| Compound | Symmetry | Case | Theory | Remark | Result |
|---|---|---|---|---|---|
| TaPt2SSe5 | Cm | two-dimensional (2D) nanosheet, 2 monolayers | rVV10 | - | cleaving energy 0.46 J/m² |
| Ti4AuAsN2 | P-6m2 | Ge dopant on an As site (GeAs), on 1 of 4 sublattice sites | optB86b-vdW | doubtful: it includes the strain energy of another functional's geometry | substitution energy E_sub 0.52 eV |
| (11-20) Au2CuSn3 surface | P6322 | 11.1 Å slab | hybrid DFT (HSE06) | - | work function 4.44 eV |
| Cs2PdH2 | Pnnm | neutral missing H atom (VH), 30 atoms/cell | BLYP | - | calculated HOMO-LUMO energy gap ΔEHL 0.405 eV |